orthorhombic Ag<sub>2</sub>Pt<sub>2</sub>Ga (Immm, No. 71) (in the Mg<sub>2</sub>Pt<sub>2</sub>Ga lattice) was studied in GGA-PBEsol, where its density of electronic states g(E) within roughly 0.2 eV on either side of the Fermi level equals 0.256 states/eV per atom.

monoclinic Al<sub>3</sub>AsSb<sub>2</sub> (Cm, No. 8) (in the Ga<sub>3</sub>AsSb<sub>2</sub> lattice) was studied in HSE06 hybrid DFT, where its density of electronic states g(E) within roughly 0.2 eV on either side of the Fermi level equals 0.332 states/eV per atom.